Computed values

We ran r²SCAN on erbium iron garnet (Er3Fe5O12) and found that its bulk modulus is 172 GPa.
When Ho4GaSe3 (#221) is calculated with r2SCAN+rVV10, the bulk modulus is 85 GPa.
We ran r²SCAN on zinc tantalate (#136) and found that its bulk modulus is 207 GPa.
We ran r²SCAN on ZnAlSbTe (Pca21) and found that its bulk modulus is 51 GPa.
We ran r2SCAN+rVV10 on hexagonal potassium fluorogermanate (#186) and found that its bulk modulus is 33 GPa.
We ran r²SCAN on Sr2La2O5 (Cmce) and found that its bulk modulus is 109 GPa.
When LuAlB4 (#55) is calculated with r²SCAN, the bulk modulus is 188 GPa.
We ran r²SCAN on strontium metaphosphate (#14) and found that its bulk modulus is 52 GPa.